Simulation summary

crystal & symmetry & experimental value & functional & result \\
\hline
La12CoNi23Rh36 & P-6m2 & - & DFT-r2SCAN & mass density 9.76 g/cm³; formation energy ΔE$_{cp}$ relative to the most competing phases 13 meV atom⁻¹; cohesive energy (E$_{coh}$) 5.28 eV atom⁻¹; Fermi-level density of states 0.93 per eV per atom \\
Ta$_{2}$VB$_{4}$ & Immm, #71 & - & DFT-PBEsol & mass density 11.15 g/cm³; formation energy ΔE$_{cp}$ relative to the most competing phases 53 meV atom⁻¹; Fermi-level density of states 0.38 per eV per atom \\
copper iodate & P2$_{1}$, #4 & density = 5.275 g/cm³ (α, monoclinic) & r2SCAN+U & mass density 5.19 g/cm³; formation energy ΔE$_{cp}$ relative to the most competing phases -60 meV atom⁻¹ \\
LuCo$_{8}$O$_{4}$(PO$_{4}$)$_{3}$F$_{4}$ & P1, #1 & - & r2SCAN+U & mass density 4.82 g/cm³ \\
MgPdIn$_{3}$ & I4mm, #107 & - & r2SCAN+rVV10 & mass density 7.42 g/cm³; formation energy ΔE$_{cp}$ relative to the most competing phases 85 meV atom⁻¹; cohesive energy (E$_{coh}$) 3.11 eV atom⁻¹; Fermi-level density of states 0.37 per eV per atom \\
Hf$_{4}$NiGa & P4/mcc, #124 & - & DFT-r2SCAN & mass density 12.45 g/cm³; formation energy ΔE$_{cp}$ relative to the most competing phases 26 meV atom⁻¹; cohesive energy (E$_{coh}$) 5.87 eV atom⁻¹; Fermi-level density of states 0.92 per eV per atom \\
half-Heusler TiPtSn & - & - & r2SCAN+rVV10 & mass density 10.22 g/cm³; formation energy ΔE$_{cp}$ relative to the most competing phases -245 meV atom⁻¹; cohesive energy (E$_{coh}$) 5.73 eV atom⁻¹ \\
TlBiF$_{4}$ & P2$_{1}$/m, #11 & - & r2SCAN+rVV10 & mass density 8.53 g/cm³; formation energy ΔE$_{cp}$ relative to the most competing phases -14 meV atom⁻¹; cohesive energy (E$_{coh}$) 3.84 eV atom⁻¹ \\
Ce$_{3}$In & Pm$\bar{3}$m, #221 & - & r2SCAN+rVV10 & mass density 7.82 g/cm³; formation energy ΔE$_{cp}$ relative to the most competing phases -21 meV atom⁻¹; cohesive energy (E$_{coh}$) 4.23 eV atom⁻¹; Fermi-level density of states 1.88 per eV per atom \\
γ′-Fe$_{3}$NiN & - & - & DFT-r2SCAN & mass density 7.47 g/cm³; formation energy ΔE$_{cp}$ relative to the most competing phases 57 meV atom⁻¹; cohesive energy (E$_{coh}$) 4.74 eV atom⁻¹; Fermi-level density of states 0.73 per eV per atom \\
Cd3As2 & Ia-3 & Cd3As2 (I41/acd): density = 6.21 g/cm³ (300 K) & r2SCAN+rVV10 & mass density 6.34 g/cm³; formation energy ΔE$_{cp}$ relative to the most competing phases 13 meV atom⁻¹; cohesive energy (E$_{coh}$) 2.16 eV atom⁻¹; Fermi-level density of states 0.00 per eV per atom \\
FeCo$_{5}$ & P$\bar{3}$m1, #164 & - & r2SCAN+rVV10 & mass density 8.83 g/cm³; formation energy ΔE$_{cp}$ relative to the most competing phases 9 meV atom⁻¹; cohesive energy (E$_{coh}$) 5.04 eV atom⁻¹; Fermi-level density of states 0.77 per eV per atom \\